We ran DFT (PBEsol) on hexagonal CaNi12Ge3As4 (space group P-6, no. 174) and found that its shear modulus is 41 GPa and its tensile modulus is 112 GPa.
We ran r2SCAN meta-GGA on oxygen dissolved at low concentration in triclinic Zr15N16 (space group P-1, no. 2) and found that its enthalpy of solution of O substituting for N is -3.07 eV, its ΔH_sol(O on N site) at saturation is 1.15 eV and its misfit volume of substitutional oxygen on the nitrogen sublattice is -0.3 Å^3.
When trigonal CaMn2P2 (space group P-3m1, no. 164) is calculated with r2SCAN meta-GGA, the total magnetic moment per atom is 0.00 Bohr magnetons per atom.
We ran DFT (PBEsol) on tetragonal VW8In (space group I4/mmm, no. 139) and found that its calculated electronic band gap is 0.00 eV.